amorphous HfO2 surface at a coverage of 6.7 OH per nm², Cl atom (bonded to Hf of the surface) of reacted WCl6 (split into Cl5W (on Hf and O) and Cl (on Hf)), coverage 0.84 × 10¹⁴ cm⁻² | r2SCAN+rVV10 (remark: one small patch, and a learned potential made the glass; other products may be lower) | bond length Cl-Hf (to the surface) 2.50 Å | height above the adsorbate-free surface's top heavy atom 0.8 Å